Simulation summary

Task: estimate the r²SCAN result for Ba2ZnCd3Ge4 (C222, No. 21).
Answer: enthalpy of formation -0.4 eV/atom

Task: estimate the HSE06 result for Ag4Ti2S2Te3Se (P1, No. 1).
Answer: enthalpy of formation -0.6 eV/atom

Q: What does BEEF-vdW give for In2Ga3BSb6 (Pmm2, No. 25) (remark: doubtful: it includes the strain energy of another functional's geometry)?
A: The enthalpy of formation is 0.1 eV/atom.

Q: What does LDA give for LuAuOS (Cmme, No. 67)?
A: The enthalpy of formation is -2.1 eV/atom.

Q: What does PET-MAD-S 1.6 (machine-learned potential) give for Al5N4Sb (R3m, No. 160)?
A: The enthalpy of formation is -1.2 eV/atom.

Task: estimate the LDA result for Ti3C2P (P6_3/mmc, No. 194).
Answer: enthalpy of formation -1.1 eV/atom

Task: estimate the PBEsol+D3(BJ) result for Mg2Al2S2Se3 (P-3m1).
Answer: enthalpy of formation -1.2 eV/atom

Task: estimate the r²SCAN result for In3NPSb (P3m1, No. 156).
Answer: enthalpy of formation 0.0 eV/atom